DFT results

KBaP (F-43m) by PBEsol (remark: doubtful) -> hole mass (harmonic mean over directions) 1.199 m_e
Sc2Al2B3N7 (Imm2) by r2SCAN+rVV10 -> hole mass (harmonic mean over directions) 1.432 m_e
La3AsOS2 (C2/m, monoclinic) by PBEsol (remark: doubtful: the gap is so narrow that the bands may be inverted) -> hole mass (harmonic mean over directions) 1.249 m_e
Ga3Se2S (P3m1), -0.75% biaxial strain in the (0001) plane by rev-vdW-DF2 -> hole mass (harmonic mean over directions) 0.270 m_e, energy relative to the unstrained cell 1.091 meV/atom, mean in-plane stress, positive in tension -0.878 GPa